Calculated properties

## AgCoRu6 in Pm-3, No. 200
GAM results
remark: doubtful: it includes the strain energy of another functional's geometry
formation enthalpy: 0.6 eV atom⁻¹

## Bi2GaSr in P4/mmm, No. 123
r²SCAN+SOC results
formation enthalpy: -0.4 eV atom⁻¹

## NiAu2Cr in I-4m2, No. 119
SevenNet-l3i5 (machine-learned potential) results
formation enthalpy: 0.1 eV atom⁻¹

## Ni2Mg in Pnma, No. 62
hybrid DFT (HSE06) results
formation enthalpy: 0.0 eV atom⁻¹
measured: Ni2Mg (Ni2Mg type (C36), P63/mmc): formation enthalpy = -55.3 kJ/mol (298 K)

## Pb7Se6Te in R3m
DFT (r2SCAN) results
formation enthalpy: -0.5 eV atom⁻¹

## SnZnCu2S3Se in Cc, No. 9
hybrid DFT (HSE06) results
remark: doubtful: it includes the strain energy of another functional's geometry
formation enthalpy: -0.5 eV atom⁻¹

## Mg4SrGe3 in P4/mmm, No. 123
MACE-MPA-0 (machine-learned potential) results
formation enthalpy: -0.4 eV atom⁻¹

## KTmO2 in R-3m
OFR2 results
formation enthalpy: -2.6 eV atom⁻¹

## Fe3PtSb12 in R-3
DFT (PBE) results
formation enthalpy: -0.1 eV atom⁻¹

## TiMo2N in P63/mmc, No. 194
DFT (r2SCAN) results
remark: doubtful: it includes the strain energy of another functional's geometry
formation enthalpy: -0.2 eV atom⁻¹

## Sc3AsS3 in P21/m, No. 11
DFT (r2SCAN) results
formation enthalpy: -2.0 eV atom⁻¹

## Ni5AuPt4 in P4/mmm, No. 123
OFR2 results
remark: doubtful: it includes the strain energy of another functional's geometry
formation enthalpy: -0.1 eV atom⁻¹

## Co4Zr3Ge4 in Immm, No. 71
DFT (PBEsol) results
formation enthalpy: -0.7 eV atom⁻¹

## Cu2PbSeS2 in Cc
DFT (PBEsol) results
formation enthalpy: -0.2 eV atom⁻¹

## D019 Co3W
DFT (PBEsol) results
formation enthalpy: -0.1 eV atom⁻¹

## HfNbCSn in P-3m1, No. 164
PET-OMAD-S (machine-learned potential) results
formation enthalpy: -0.7 eV atom⁻¹

## Ru2CaBGe2 in P4/mmm, No. 123
DFT (PBEsol) results
formation enthalpy: -0.5 eV atom⁻¹

## TaMg2Se3 in P-3m1, No. 164
rSCAN results
remark: doubtful: it includes the strain energy of another functional's geometry
formation enthalpy: -0.9 eV atom⁻¹

## Y3In5 in Cmmm
r²SCAN+SOC results
formation enthalpy: -0.6 eV atom⁻¹

## Ag2BaSiSe2Te2 in Fmm2, No. 42
DFT (PBEsol) results
formation enthalpy: -0.6 eV atom⁻¹

## Pb5C3Ge2 in P3m1, No. 156
rev-vdW-DF2 results
formation enthalpy: 1.1 eV atom⁻¹

## Cu2Te in P4/nmm
rVV10 results
formation enthalpy: 0.1 eV atom⁻¹
measured: Cu2Te (hexagonal, P6/mmm): formation enthalpy = -41.8 kJ/mol (298 K)

## La2PdAuO6 in R-3
DFT (PBEsol) results
formation enthalpy: -1.9 eV atom⁻¹

## TiWSi3C5 in P3m1, No. 156
PET-OMat-S (machine-learned potential) results
formation enthalpy: 0.0 eV atom⁻¹